{"formula": "Ti3MoC3", "sg": "Cmcm", "case": "interstitial O", "xc": "r²SCAN", "ΔV_rel(O_i) [Å3]": 1.6, "change in total magnetic moment of the cell on adding one O atom [Bohr magnetons]": 0.00}
{"formula": "Cu7Si", "sg": "Fm-3m", "case": "O(i) center", "xc": "r²SCAN", "ΔV_rel(O_i) [Å3]": 11.5, "change in total magnetic moment of the cell on adding one O atom [Bohr magnetons]": 0.00}
{"formula": "Mn4Si7", "sg": "P-4c2", "case": "interstitial O", "xc": "r²SCAN", "ΔV_rel(O_i) [Å3]": 9.3, "change in total magnetic moment of the cell on adding one O atom [Bohr magnetons]": 0.00}
{"formula": "ZrGe2", "sg": "Cmcm", "case": "interstitial O", "xc": "r²SCAN", "ΔV_rel(O_i) [Å3]": 13.3, "change in total magnetic moment of the cell on adding one O atom [Bohr magnetons]": 0.00}
{"formula": "GaSi3C3N", "sg": "Pm", "case": "O(i) center", "xc": "r²SCAN", "ΔV_rel(O_i) [Å3]": 10.3, "change in total magnetic moment of the cell on adding one O atom [Bohr magnetons]": 0.00}
{"formula": "Sr2Pt4Si2As", "sg": "I-4m2", "case": "O(i) center", "xc": "r²SCAN", "ΔV_rel(O_i) [Å3]": 18.3, "change in total magnetic moment of the cell on adding one O atom [Bohr magnetons]": 0.00}